DFT results

| formula | symmetry | system | method | remark | result |
|---|---|---|---|---|---|
| Zr2CoNiSi2 | R-3m | - | MGGAC | - | D(E) averaged from about 0.2 eV below to about 0.2 eV above EF 0.711 states/eV per atom |
| Ca2La2Pd2CuAg | Cm | at 0.5 GPa | r2SCAN+SOC | - | D(E) averaged from about 0.2 eV below to about 0.2 eV above EF 0.665 states/eV per atom |
| simple cubic arsenic | - | - | DFT (LDA) | - | D(E) averaged from about 0.2 eV below to about 0.2 eV above EF 0.422 states/eV per atom; mean Fermi speed 16.51 10⁵ m/s |
| NiCuAl4 intermetallic | P3m1 | -2% biaxial strain in the (10-10) plane | DFT-PBEsol | - | D(E) averaged from about 0.2 eV below to about 0.2 eV above EF 0.336 states/eV per atom; average in-plane normal stress (+ tensile, − compressive) -4.216 GPa |
| Au2In2SnSb | R3m | - | DFT-r2SCAN | - | D(E) averaged from about 0.2 eV below to about 0.2 eV above EF 0.306 states/eV per atom |
| chromium nitride Cr3N2 | R-3c | - | DFT-PBEsol | - | D(E) averaged from about 0.2 eV below to about 0.2 eV above EF 0.950 states/eV per atom; VRH shear modulus G 155.5 GPa; polycrystalline Young's modulus (Hill) 403.5 GPa; elastic stiffness constant C11 527.8 GPa; elastic stiffness constant C12 177.7 GPa; elastic stiffness constant C13 264.3 GPa |
| Ba2IrRhSb2F2 | P-4m2 | - | DFT-HSE06 | - | D(E) averaged from about 0.2 eV below to about 0.2 eV above EF 0.323 states/eV per atom |
| MoNi2Zn | P4/mmm | - | DFT-PBEsol | - | D(E) averaged from about 0.2 eV below to about 0.2 eV above EF 0.681 states/eV per atom; mean Fermi speed 3.767 10⁵ m/s |
| NdPd2Sn2 intermetallic | I4/mmm | -3% uniaxial strain along [100] | HSEsol | doubtful | D(E) averaged from about 0.2 eV below to about 0.2 eV above EF 0.456 states/eV per atom; spin polarization near the Fermi level -4.91 % |
| MoNi3 intermetallic | R-3m | on the lattice of MoPd3 | r2SCAN+rVV10 | - | D(E) averaged from about 0.2 eV below to about 0.2 eV above EF 1.308 states/eV per atom; mean Fermi speed 3.040 10⁵ m/s; spin polarization near the Fermi level -51.86 %; largest local magnetic moment (spin contribution) 0.899 μ_B |
| barium lanthanum oxide BaLa2O2 | I4/mmm | +3% biaxial strain in the (110) plane | rSCAN | doubtful: the average over energy may be far from the value at the Fermi level itself, and can even change the other way | D(E) averaged from about 0.2 eV below to about 0.2 eV above EF 0.896 states/eV per atom |
| RuPtCuAl intermetallic | F-43m | - | HSEsol | doubtful: the average over energy may be far from the value at the Fermi level itself, and can even change the other way | D(E) averaged from about 0.2 eV below to about 0.2 eV above EF 0.585 states/eV per atom |
| ZnY2Pd3 intermetallic | P4/mmm | +2% biaxial strain in the (001) plane | LAK | doubtful: the k-mesh, or the interpolation on it, may be too coarse | D(E) averaged from about 0.2 eV below to about 0.2 eV above EF 0.474 states/eV per atom |
| yttrium cobalt silicide Y3Co2Si3 | C2/m | - | DFT-PBEsol | - | D(E) averaged from about 0.2 eV below to about 0.2 eV above EF 0.602 states/eV per atom |
| Ta5WMn4 intermetallic | P4/mmm | at 6 GPa | optB88-vdW | - | D(E) averaged from about 0.2 eV below to about 0.2 eV above EF 0.525 states/eV per atom |
| barium cobalt zinc selenide Ba2CoZnSe6 | Fm-3m | - | DFT-PBEsol | doubtful | D(E) averaged from about 0.2 eV below to about 0.2 eV above EF 1.107 states/eV per atom |
| LuZr8 intermetallic | P6/mmm | - | DFT-PBEsol | - | D(E) averaged from about 0.2 eV below to about 0.2 eV above EF 0.729 states/eV per atom; VRH shear modulus G 50.90 GPa; polycrystalline Young's modulus (Hill) 129.6 GPa; elastic stiffness constant C11 175.6 GPa; elastic stiffness constant C12 65.95 GPa; elastic stiffness constant C13 42.78 GPa |
| Zr5W3 | P4/mmm | on the lattice of Ta5W3 | DFT-r2SCAN | - | D(E) averaged from about 0.2 eV below to about 0.2 eV above EF 1.312 states/eV per atom |
| Ni7Pb intermetallic | P-6m2 | - | BLYP | - | D(E) averaged from about 0.2 eV below to about 0.2 eV above EF 1.568 states/eV per atom; spin polarization near the Fermi level -65.03 %; largest local magnetic moment (spin contribution) 0.593 μ_B |
| BaGeF | R-3m | - | DFT-r2SCAN | - | D(E) averaged from about 0.2 eV below to about 0.2 eV above EF 0.093 states/eV per atom |
| HfSe3 | P21/m | -3% biaxial strain in the (001) plane, other dimensions held | DFT-r2SCAN | - | D(E) averaged from about 0.2 eV below to about 0.2 eV above EF 0.090 states/eV per atom |
| Nb7Sn intermetallic | I4/mmm | - | HISS | - | D(E) averaged from about 0.2 eV below to about 0.2 eV above EF 0.918 states/eV per atom |
| Nb4Al3 intermetallic | P6/mmm | - | LDA (VWN) | - | D(E) averaged from about 0.2 eV below to about 0.2 eV above EF 0.955 states/eV per atom |
| PtPd3Ge2 | P-6m2 | - | DFT-PBEsol | - | D(E) averaged from about 0.2 eV below to about 0.2 eV above EF 0.493 states/eV per atom |
| nickel palladium silicide NiPd5Si3 | I-4m2 | -1.5% uniaxial strain along [100], other dimensions held | DFT-HSE06 | - | D(E) averaged from about 0.2 eV below to about 0.2 eV above EF 0.348 states/eV per atom; energy relative to the unstrained structure 2.688 meV per atom; uniaxial stress (+ tensile, − compressive) -3.965 GPa |
| titanium copper boride TiCuB | R3m | - | DFT-PBEsol | - | D(E) averaged from about 0.2 eV below to about 0.2 eV above EF 0.536 states/eV per atom; ΔE relative to P-3m1 6.07 meV per atom |
| ZrNiGa intermetallic | P-62m | - | DFT-PBEsol | - | D(E) averaged from about 0.2 eV below to about 0.2 eV above EF 0.412 states/eV per atom |
| Nb4TiC4 | I4/m | - | DFT-PBEsol | - | D(E) averaged from about 0.2 eV below to about 0.2 eV above EF 0.488 states/eV per atom |
| platinum dibismuthide | C2/m | - | TM | - | D(E) averaged from about 0.2 eV below to about 0.2 eV above EF 0.363 states/eV per atom |
| iron nickel germanide FeNi6Ge | P4/mmm | +1.6% uniaxial strain along [001], other dimensions held | SCAN | - | D(E) averaged from about 0.2 eV below to about 0.2 eV above EF 0.564 states/eV per atom; spin polarization near the Fermi level -50.40 %; largest local magnetic moment (spin contribution) 3.225 μ_B |
| tungsten iron silicide WFe3Si2 | P4/mmm | - | DFT-PBEsol | - | D(E) averaged from about 0.2 eV below to about 0.2 eV above EF 0.553 states/eV per atom |
| V2GaC | P63/mmc | - | DFT-HSE06 | - | D(E) averaged from about 0.2 eV below to about 0.2 eV above EF 0.432 states/eV per atom |